## Ni3Cu3Sn2 (Pmmm)
DFT (PBEsol) results
lattice constant a: 3.769 Å
b-axis lattice constant: 3.787 Å
unit-cell parameter c: 7.297 Å
crystal density: 9.631 g cm⁻³
mean nearest-neighbour distance: 2.617 Å